optB86b-vdW on r2SCAN geometries gives Ni on Ta's site in TaN in P-62m (the lowest of the inequivalent sites) (remark: not checked against measurements; may not be converged with the cell's size) a defect formation energy of dissolved Ni, chemical potentials fixed by bulk Ni and bulk Ta of 3.46 eV. r2SCAN+rVV10 on rescaled r2SCAN geometries predicts that hydrogen trapped by the silicon vacancy in pentatitanium trisilicide in P6$_{3}$/mcm (H next to 3 Ti, including the vacancy's formation, H taken from H2 gas, removed Si referred to the pure element) (remark: not checked against measurements) has a solution energy without ZPE correction of 3.12 eV and an impurity solution energy after r2SCAN zero-point correction of 3.18 eV. DFT (r2SCAN) predicts that C$_{i}$ in Ti$_{2}$AlN in P6$_{3}$/mmc (most stable site, C takes a site of N and pushes that atom out, C next to 6 Ti, host N displaced off the lattice sites, C taken from CH4 with release of H2) (remark: not checked against measurements; the lowest interstitial has a host atom off its site, which may take a high barrier to reach; in the undisturbed crystal it would dissolve less, bind to vacancies more strongly and perhaps move faster) has a solution energy without ZPE correction of 1.70 eV and a solution energy E$_{sol}$ including zero-point energy of 1.15 eV. DFT (r2SCAN) gives Ir$_{i}$ in niobium in Im$\bar{3}$m (remark: not checked against measurements) a heat of solution of Ir from bulk iridium of 1.70 eV. PBE0-D3(BJ) on r2SCAN+rVV10 geometries predicts that one N2 molecule in Si$_{44}$O$_{66}$ model of amorphous SiOₓ with x = 1.5 (at one cell's lowest site, centred 3.02 Å from the nearest atom of the undisturbed glass, closest contact N to O 2.94 Å) (remark: not checked against measurements; the glass is a bond-switching model) has a ΔE$_{sol}$ (free gas → dissolved state, negative if exothermic) of -0.22 eV. DFT (r2SCAN) predicts that Cl$_{i}$ in hafnium in P6$_{3}$/mmc (most stable site, Cl next to 6 Hf, Cl taken from HCl with release of H2) (remark: not checked against measurements) has a solution energy without ZPE correction of 0.19 eV and a solution energy E$_{sol}$ including zero-point energy of 0.21 eV. r2SCAN+rVV10 on r2SCAN geometries gives a single interstitial Mo atom in a-Sc$_{2}$O$_{3}$ (charge +6, Fermi level at mid-gap, mean over cells' lowest sites) (remark: not checked against measurements; a learned potential made the glass) an insertion energy relative to bulk Mo of 0.47 eV and an incorporation energy relative to an isolated Mo atom of -5.51 eV. DFT (r2SCAN) predicts that an extra Ir atom in amorphous MgAl2O4 (charge 0, mean over cells' lowest sites) (remark: not checked against measurements; a learned potential made the glass) has an insertion energy relative to bulk Ir of 4.56 eV and an incorporation energy relative to an isolated Ir atom of -2.54 eV. DFT (r2SCAN) predicts that Be on Al's site in Ta2AlC in P63/mmc (remark: not checked against measurements) has a defect formation energy of dissolved Be, chemical potentials fixed by bulk Be and bulk Al of 1.07 eV. PBEsol on r2SCAN geometries gives La$_{Mo}$ in Mo$_{3}$Al in Pm$\bar{3}$n (remark: not checked against measurements) a defect formation energy of dissolved La, chemical potentials fixed by bulk La and bulk Mo of 3.72 eV. DFT (r2SCAN) predicts that iodine trapped by the nickel vacancy in trinickel aluminide in Pm$\bar{3}$m (I next to 11 Ni and 1 Al, one Al atom moved from its own site to a site of Ni, including the vacancy's formation, I taken from I2 gas, removed Ni referred to the pure element) (remark: not checked against measurements; run without spin, though r2SCAN would give the crystal moments) has a solution energy without ZPE correction of 3.06 eV and a solution energy E$_{sol}$ including zero-point energy of 3.08 eV. r2SCAN+rVV10 on r2SCAN geometries gives an extra Sn atom in amorphous silicon oxycarbide with 9% C and no H (charge +2, Fermi level at mid-gap, mean over cells' lowest sites) (remark: not checked against measurements; the glass is a bond-switching model) an insertion energy relative to bulk Sn of 2.18 eV and an incorporation energy relative to an isolated Sn atom of -1.21 eV. r2SCAN+rVV10 gives one Kr atom in amorphous phase of LaAlO$_{3}$ (at one cell's lowest site, centred 2.18 Å from the nearest atom of the undisturbed glass, closest contact Kr to O 2.83 Å) (remark: not checked against measurements; a learned potential made the glass; bonds of the glass change; the energy may include a settling of the glass) a ΔE$_{sol}$ (free gas → dissolved state, negative if exothermic) of 1.60 eV and a change in zero-point energy on dissolution of 0.02 eV. PBEsol on r2SCAN geometries gives Ca on Al's site in Al3Sc in Pm-3m (remark: not checked against measurements) a defect formation energy of dissolved Ca, chemical potentials fixed by bulk Ca and bulk Al of 1.96 eV. DFT (r2SCAN) predicts that In$_{Ti}$ in titanium disilicide in Cmcm (remark: not checked against measurements) has a defect formation energy of dissolved In, chemical potentials fixed by bulk In and bulk Ti of 5.92 eV. DFT (r2SCAN) predicts that Ar trapped at a vacancy of N in MoN in Pnma (Ar next to 6 Mo and 8 N, including the vacancy's formation, Ar taken from Ar gas, removed N referred to the pure element) (remark: not checked against measurements; the defect's cell may have distorted, which slightly raises its energy) has a solution energy without ZPE correction of 10.74 eV and a solution energy E$_{sol}$ including zero-point energy of 10.79 eV.